| Compound | Symmetry | System | Functional | Density of states N(E) averaged over approximately EF ± 0.4 eV [states/eV per atom] |
|---|---|---|---|---|
| delta-MoN | P6₃mc | oxygen on the nitrogen site (site 2 of 2), substituted fraction x = 1/16 | GGA-PBE | 0.379 |
| Nb₄C₃N | P6̄m2 | tungsten on the niobium site (next to 6 C), W doping level: 8.33% | r²SCAN | 0.575 |
| ordered Zr₀.₅Ti₀.₅C | R3̄m | yttrium on the zirconium site, substituted fraction x = 1/7 | GGA-PBE | 0.186 |
| SnIn₃Au₄ | Pmm2 | silver on the gold site (next to 2 Au, 3 In and 4 Sn), Ag doping level: 12.5% | GGA-PBE | 0.332 |